{"formula": "Sc4As3Se", "sg": "Cmmm", "xc": "r2SCAN+rVV10", "V/N [Å3/atom]": 20.3}